Simulation summary

## BaCdGa₂Zn (C2)
HSE06 hybrid DFT results
density of states within about 0.4 eV of the Fermi level: 0.378 states/eV per atom

## GaMg₂Ti (P4/mmm)
optB88-vdW results
density of states within about 0.4 eV of the Fermi level: 0.568 states/eV per atom